Simulation summary

GGA-PBEsol run on LaIrSi3 (I4mm), Pt substituting for Ir, 1 in 5 finished: substitutional energy = 0.0 eV
GGA-PBEsol run on cubic CrKRbCsF₆ (No. 216), neutral antisite cesium on the rubidium sublattice (Cs(Rb)), 40-atom supercell, elemental reference states finished: ΔEf = -0.2 eV
PET-OMat-S (machine-learned potential) run on rhombohedral NbTaCN (No. 160), (112̄0)-oriented surface, 4.7-Å-thick slab finished: surface formation energy = 2.5 J/m^2
GGA-PBEsol run on trigonal Bi₂AlGa (No. 156), substitutional silicon on the gallium site (Si(Ga)), doped with 11.1% silicon and biaxially strained by +2% in the (0001) plane finished: mean density of states in a window of roughly ±0.4 eV centred on EF = 0.135 states/eV per atom
LDA run on trigonal ZrSSe (No. 156), ultrathin sheet, 1 ML finished: theoretical lowest direct bandgap = 1.133 eV
WC run on alpha-gallium(III) oxide finished: theoretical largest gap near EF = 2.641 eV, theoretical ε(lowest unoccupied) − ε(highest occupied) = 2.641 eV; vs expt.: band gap = 5.1 eV (α, corundum)
SCAN run on monoclinic AlGaAs₂ (No. 8), neutral arsenic vacancy (V(As)) (site 2 of 6), 36-atom supercell (remark: doubtful) finished: net spin magnetisation per cell = 0.185 μ_B, largest atomic spin magnetic moment = 0.015 μ_B
LDA run on tetragonal Ru₃Nb (No. 123), substitutional copper on the ruthenium site (Cu(Ru)) (site 2 of 2), doped with 4.17% copper and biaxially strained by -1.6% in the (001) plane finished: mean density of states in a window of roughly ±0.4 eV centred on EF = 1.013 states/eV per atom